Simulation summary

Compound  Space group  Case  Theory  Result
Ge3Si  C2/m  (100) surface, 19.5 Å film, hydrogen-capped  r²SCAN+rVV10  theoretical smallest direct gap 0.913 eV
intermetallic NiAgAl2 (11-20)  No. 166  5.6 Å film  GGA-PBEsol  density of states within about 0.2 eV of the Fermi level 0.545 states/eV per atom